{"compound": "aqueous cleavage of the Si-O bond of SiF-O at a corner of the cube Si8O12, whose other corners bear H (a cluster model of SiO2) by HF2⁻", "system": "extra explicit waters: 3, etchant: 1 M, mechanism: associative", "method": "ωB97M-V/SMD//B3LYP-D4", "remark": "this method missed its lab check; in ωB97M-V/SMD it lies below a neighboring minimum, so is no barrier from that side", "Gibbs energy of the third transition state relative to the separated reactants (H transfer, 25 °C) [kJ/mol]": 23.9}
{"compound": "TiSi2", "space_group": "Cmcm", "system": "O atoms randomly occupying interstitial sites, c = 6.1/100 per lattice site", "method": "r2SCAN on PBEsol geometries", "remark": "the interstitials may not be on their most stable site", "change in energy per interstitial (if begun instead on the site that a later DFT search found) [eV]": -0.13}
{"compound": "gas-phase conversion of Pt(CH3)(OH)(CO)2 to Pt(OH)2(CO)2 via protonolysis by H2O with release of CH4", "method": "ωB97X-D3(BJ)", "Pt-C distance (reacting bond in the first reactant) [Å]": 2.06, "Pt-C Mayer bond order (reacting bond in the first reactant)": 0.90, "Hirshfeld charge on the Pt in the first reactant [e]": 0.32, "H-O distance (reacting bond in the second reactant) [Å]": 0.96, "H-O Mayer bond order (reacting bond in the second reactant)": 1.00}
{"compound": "the reactant complex of the gas-phase protolysis Ti(OH)2Cl2 + H2O → Ti(OH)3Cl + HCl", "system": "singlet", "method": "ωB97X-D3(BJ)", "entropy at 298 K and 1 bar relative to the separated reactants [J/(mol K)]": -142.8, "total Hirshfeld charge on the first reactant's atoms [e]": -0.16}
{"compound": "adsorbate-free In2O3(111) in the bixbyite structure", "system": "C atom (bonded to 3 H and N; C-N 1.44 Å) of intact adsorbed HfCp(NMe2)3, 0.56 nm⁻² coverage", "method": "r2SCAN+rVV10", "remark": "at best metastable, as a reacted form is lower", "shortest bond length C-H [Å]": 1.09, "longest bond length C-H [Å]": 1.10, "height above the adsorbate-free surface's top heavy atom [Å]": 2.7}
{"compound": "dissociation of adsorbed AlHCl2 into AlHCl* and Cl* on Al-terminated Ni2Al3(10-11)", "method": "RPBE//rev-vdW-DF2", "activation barrier from the adsorbed reactant [eV]": 0.31, "energy of the transition state relative to the gas-phase reactant [eV]": -1.39}
{"compound": "Nb", "space_group": "Im-3m", "system": "Zn_{i}", "method": "DFT (r2SCAN)", "remark": "not checked against measurements", "solution energy (against bulk Zn) [eV]": 2.78}
{"compound": "amorphous indium zinc oxide with an atomic In:Zn ratio of 2:1", "system": "In atom (with a share of the trapped electrons; neighbours O at 2.08, 2.09, 2.13 and 2.33 Å; nearest metal In at 2.89 Å; 1.95 Å from the defect) at an O vacancy with one H 3.3 Å away (charge -1; as H on metal; the missing O was bonded to 3 In and 1 Zn; the metals nearest to the vacant site are In at 1.8 Å, In at 1.9 Å, In at 2.0 Å, In at 3.4 Å and In at 3.5 Å)", "method": "DFT (r2SCAN)", "remark": "a learned potential made the glass; metals trap two of the electrons, and in HSE06 such forms are almost never as stable as charge +1", "gain of s electrons in the atom's sphere (relative to the same atom without the defect)": 0.06}
{"compound": "amorphous In-Ga-Zn oxide (In:Ga:Zn = 1:2:1)", "system": "Zn atom (bonded to 5 O at 1.93 to 2.48 Å), defect-free, quenched sample 6", "method": "LAK on r2SCAN geometries", "remark": "such values missed their lab check; a learned potential made the glass", "quadrupole coupling C_Q of ⁶⁷Zn [MHz]": -14.5}
{"compound": "isolated Ni atom dissolved in a-SiOC (9% C, no H)", "system": "q = -1 e, Fermi level in mid-gap, arithmetic mean over the global-minimum sites of the cells", "method": "r2SCAN+rVV10 on r2SCAN geometries", "remark": "not checked against measurements; the glass is a bond-switching model", "solution energy (against bulk Ni) [eV]": 2.97, "solution energy (against a free Ni atom) [eV]": -1.88}
{"compound": "amorphous indium gallium zinc oxide with an atomic ratio of In:Ga:Zn = 1:3:2", "system": "O atom (bonded to 3 Ga at 1.82 to 1.91 Å), defect-free quenched configuration #8", "method": "LAK on r2SCAN geometries", "remark": "such values missed their lab check; a learned potential made the glass", "quadrupole coupling C_Q of ¹⁷O [MHz]": 5.20}
{"compound": "amorphous indium zinc oxide with an atomic In:Zn ratio of 1:1", "system": "O atom (bonded to 2 In and 2 Zn; 3.97 Å from the defect) at an O vacancy holding two H (charge 0; as two H on metals; the missing O was bonded to 3 In; nearest metals In at 1.9 Å, In at 2.3 Å, In at 2.4 Å, Zn at 3.2 Å and Zn at 3.3 Å)", "method": "DFT (r2SCAN)", "remark": "not checked against measurements; a learned potential made the glass; includes a lasting rearrangement of the glass; with the core hole its sign may differ", "initial-state O 1s binding-energy shift (relative to its element's mean in the defect-free film) [eV]": -0.24, "initial-state O 1s binding-energy shift (relative to the same atom without the defect) [eV]": 0.32}
{"compound": "amorphous gallium zinc oxide with an atomic Ga:Zn ratio of 1:2", "system": "O atom (bonded to 1 Ga and 2 Zn; 3.94 Å from the defect) at interstitial H (charge -1; as a hydroxyl; nearest metals Zn at 2.4 Å, Zn at 2.4 Å, Zn at 2.7 Å, Zn at 2.9 Å and Ga at 3.3 Å)", "method": "LAK on r2SCAN geometries", "remark": "such values missed their lab check; a learned potential made the glass; metals trap two of the electrons, and in HSE06 such forms are almost never as stable as charge +1; includes a lasting rearrangement of the glass", "quadrupole coupling C_Q of ¹⁷O [MHz]": 5.04}
{"compound": "the aqueous half-reaction [GeF(OH)5]²⁻ + 2 H⁺ + 2 e⁻ ⇌ [GeOF(OH)]²⁻ + 3 H2O", "method": "ωB97M-V/C-PCM//B3LYP-D4 with no outer waters", "remark": "the same calculation in ωB97M-V/SMD missed its lab check", "standard reduction potential vs SHE [V]": -0.49}
{"compound": "clean amorphous Al2O3", "system": "surface Al atom (bonded to 3 O, and to F of the adsorbate; 0.2 Å below the adsorbate-free surface's top heavy atom) beside reacted WF6 (split into F5W (on Al and O) and F (on Al)), 0.90 nm⁻² coverage", "method": "r2SCAN ΔSCF on r2SCAN+rVV10 geometries", "remark": "its lab check passed, but had no case like this; one small patch, and a learned potential made the glass; other products may be lower", "core-level Al 2p3/2 binding-energy shift (relative to the substrate's own line) [eV]": 0.49, "initial-state part of the Al 2p3/2 shift (relative to the substrate's own line) [eV]": 0.10, "final-state (screening) part of the Al 2p3/2 shift (relative to the substrate's own line) [eV]": 0.39}
{"compound": "AlSb:Zn (F-43m, N_Zn = 5.4×10²⁰ cm⁻³, 3.12% of Al sites)", "system": "regular array of uncharged dopant atoms, r2SCAN+rVV10-optimized cell of the undoped host, spin-orbit effects omitted", "method": "TASK on r2SCAN geometries", "remark": "not checked against measurements", "shift of the valence band edge on doping (aligned at the host's cores) [eV]": 0.100, "spectral weight kept by the valence band edge [%]": 96, "share of the valence band edge on Zn [%]": 1.7, "shift of the conduction band edge on doping (aligned at the host's cores) [eV]": 0.056, "spectral weight kept by the conduction band edge [%]": 99, "share of the conduction band edge on Zn [%]": 0.8}
{"compound": "w-AlN", "system": "V_{N}–Zr_{Al} pair, charge -1, spin 1/2, about Cs symmetry, nucleus: Zr with 4 N at 2.12 to 2.86 Å, part of the defect and with the most spin", "method": "hybrid DFT (HSE06)", "remark": "not checked against measurements", "quadrupole coupling eQVzz/h of ⁹¹Zr [MHz]": -11.4, "field-gradient asymmetry η": 0.61}
{"compound": "the reaction N2H4* + Cl* → NH2NH* + HCl* on Ir(111) precovered with 7.8 Cl per nm²", "system": "1.03 nm² cell", "method": "RPBE//rev-vdW-DF2", "remark": "not checked against measurements; the layer rearranges into a higher form than its reference, and a lower one may exist; the search may have missed a lower arrangement of the layer", "reaction energy (each species adsorbed separately) [eV]": 0.28}
{"compound": "amorphous gallium zinc oxide with an atomic Ga:Zn ratio of 2:1", "system": "Ga atom (bonded to 4 O; 3.79 Å from the defect) at an O vacancy (charge 0; the missing O was bonded to 2 Ga and 1 Zn; nearest metals Ga at 1.7 Å, Zn at 1.7 Å, Ga at 2.4 Å, Ga at 3.2 Å and Ga at 3.5 Å)", "method": "DFT (r2SCAN)", "remark": "not checked against measurements; a learned potential made the glass; with the core hole its sign may differ", "initial-state Ga 1s binding-energy shift (relative to its element's mean in the defect-free film) [eV]": 0.20, "initial-state Ga 1s binding-energy shift (relative to the same atom without the defect) [eV]": -0.13}
{"compound": "freestanding anatase (I41/amd) TiO2 (101) slab with 6 cation layers", "system": "2×1 in-plane supercell, bare slab, 2 Ga replacing Ti plus 1 O vacancy in a 39 Å² cell, dopants in the topmost cation layer", "method": "r2SCAN+rVV10", "remark": "not checked against measurements", "solution energy (taking up β-Ga2O3 and giving off rutile TiO2) [eV per Ga]": 0.618, "change on doping in the vacuum-level step (face near the dopants minus far face) [eV]": -0.45}
{"compound": "the aqueous equilibrium [Co(H3SiO4)(H2O)5]²⁺ + H3SiO4⁻ ⇌ [Co(H3SiO4)2(H2O)4]⁺ + H2O", "system": "ligand, in any protonation state: silicate", "method": "LC-ωPBE-D3(BJ)/SMD//B3LYP-D4 with no outer waters", "remark": "the same calculation in ωB97M-V/SMD missed its lab check; the method's mean absolute error on like measurements is 10.4 log units", "log10 of the binding constant at 25 °C": 17.6}
{"compound": "melt-quenched amorphous InGaZnO4 (quench rate 3 K/ps)", "system": "Ga atom (bonded to 4 O; 3.93 Å from the defect) at an O vacancy holding two H (charge 0; as two H on metals; the missing O was bonded to 2 In and 2 Zn; nearest metals In at 2.0 Å, Zn at 2.0 Å, Zn at 2.2 Å, In at 2.7 Å and Ga at 3.3 Å)", "method": "LAK on r2SCAN geometries", "remark": "such values missed their lab check; a learned potential made the glass", "quadrupole coupling C_Q of ⁷¹Ga [MHz]": -20.4}
{"compound": "diffusion of the pair of substitutional Ru and a vacancy on Al sites in bulk L12 Al3Sc", "method": "DFT (r2SCAN)", "remark": "not checked against measurements", "migration barrier [eV]": 2.03}
{"compound": "β-Si3N4(0001) with NH2 and NH coverages of 6.0 and 6.0 nm⁻²", "system": "etch step (*N)2(*NH)Si(SH) + HCl(g) → (*N)2(*NH)SiCl + H2S(g) (HCl replacing SH), simulation cell of 1.50 nm²", "method": "r2SCAN+rVV10", "remark": "this method missed its lab check on barriers; a higher saddle may lie on the way; a lower path may exist; a proton is already shared or passed in the adsorbed state; the saddle may be that of another motion", "activation barrier (from the adsorbed state) [eV]": 2.24}
{"compound": "GaN in the flat-layer P6_3/mmc-type hexagonal structure (planarity imposed), with Li on 8.33% and Si on 16.7% of cation sites", "system": "zero stress, one Ga36Si8Li4N48 special quasirandom structure (SQS)", "method": "HSE06 on r2SCAN+rVV10 geometries", "remark": "not checked against measurements", "energy relative to the wurtzite phase [meV per formula unit]": 479.1}
{"compound": "CF3CCHC(CF2)O on the Al/Cu-terminated (101) facet of the θ phase of CuAl2", "method": "rev-vdW-DF2", "remark": "this method missed its lab check", "formation energy (against H2O(g), CH4(g), HF(g) and H2(g)) [eV]": 8.05}
{"compound": "amorphous SiO2 with a free OH density of 1.4 nm⁻²", "system": "etch step (*O)2SiF2 + H2O(g) → (*O)SiF2(OH) + *OH (H2O breaking the Si-O back bond; once the site has reacted with 1 HF), Si center, neighbors before reaction F (1.58 Å), F (1.58 Å), O (1.59 Å) and O (1.61 Å), scission of the 1.61 Å bond, 1.45 nm² cell", "method": "transition-state theory on HSE06-D3(BJ)//r2SCAN+rVV10", "remark": "r2SCAN+rVV10 missed its lab check on barriers; one patch of a glass that a learned potential made; one site of one small amorphous model; the surface is metastable, as it has a lower form", "log10 of the rate of crossing the barrier in s⁻¹ (from the gas at 1 Torr, per free site, 25 °C)": -11.9, "log10 of the rate of crossing the barrier in s⁻¹ (from the gas at 1 Torr, per free site, 250 °C)": -6.1, "log10 of the rate of crossing the barrier in s⁻¹ (from the gas at 1 Torr, per free site, 600 °C)": -2.9, "log10 of the rate constant of crossing the barrier in s⁻¹ (from the adsorbed state, 25 °C)": -7.3, "log10 of the rate constant of crossing the barrier in s⁻¹ (from the adsorbed state, 250 °C)": 1.0, "log10 of the rate constant of crossing the barrier in s⁻¹ (from the adsorbed state, 600 °C)": 5.3}
{"compound": "metal-ferroelectric-metal stack of (001)-oriented Pca2_1 Hf0.5Zr0.5O2 and Co-terminated CoSi2(001) at zero bias", "system": "8 cation layers thick, ordered alloy, fluorite-type CoSi2 strained to match the film, abrupt interfaces, single domain, polarization referenced to cubic fluorite", "method": "r2SCAN+rVV10", "remark": "the same calculation in HSE06 missed its lab check; the electrode is strained by up to 5.1%", "electron barrier (interface that the polarization points away from) [eV]": 1.43, "hole barrier (interface that the polarization points toward) [eV]": 1.61}
{"compound": "clean diamond C(100)(2×1), symmetric-dimer reconstruction", "system": "surface C atom (bonded to 3 C, and to C of the adsorbate; level with the adsorbate-free surface's top heavy atom) beside reacted acetic acid (split into C2H3O2 (on C) and H (on C)), 0.99 nm⁻² coverage", "method": "HSE06 ΔSCF on r2SCAN+rVV10 geometries", "remark": "other products may be lower", "core-level C 1s binding energy (from the vacuum level of the adsorbate-free surface, calibrated to one measured line) [eV]": 290.47, "core-level C 1s binding-energy shift (relative to the substrate's own line) [eV]": -0.53}
{"compound": "a free-standing (-111) film of 6 cation layers cut from monoclinic (P21/c) HfO2", "system": "bare, doped with 1 Ca for Hf and 1 O vacancy per 44 Å² cell, dopants in the second cation layer", "method": "r2SCAN+rVV10", "remark": "not checked against measurements; includes a move of the O vacancy to the surface", "mean change on doping in the bond vectors of cation layer 1 (counted from the face near the dopants) [Å]": 0.82, "mean change on doping in the bond vectors of cation layer 2 (counted from the face near the dopants) [Å]": 0.38, "mean change on doping in the bond vectors of cation layer 3 (counted from the face near the dopants) [Å]": 0.14, "mean change on doping in the bond vectors of cation layer 4 (counted from the face near the dopants) [Å]": 0.06, "mean change on doping in the bond vectors of cation layer 5 (counted from the face near the dopants) [Å]": 0.03, "mean change on doping in the bond vectors of cation layer 6 (counted from the face near the dopants) [Å]": 0.02}
{"compound": "MgAl2O4 spinel", "space_group": "Fd-3m", "system": "interstitial Pd", "method": "DFT (r2SCAN)", "distance from the Pd atom to its nearest neighbour, O (charge +3) [Å]": 2.00, "distance from the Pd atom to its nearest neighbour, O (charge +2) [Å]": 2.03, "distance from the Pd atom to its nearest neighbour, O (charge +1) [Å]": 1.89, "distance from the Pd atom to its nearest neighbour, O (charge 0) [Å]": 1.92, "distance from the Pd atom to its nearest neighbour, O (charge -2) [Å]": 2.16}
{"compound": "Mo monomer on a monolayer of Ru strained pseudomorphically to Ta(110)", "method": "RPBE", "remark": "not checked against measurements; the adatom is metastable, as it's lower once it enters or rearranges the surface; it may sink or react before it hops; the clean slab's structure differs between functionals; the added element's arrangement is assumed", "barrier for exchange with a surface atom [eV]": 0.567}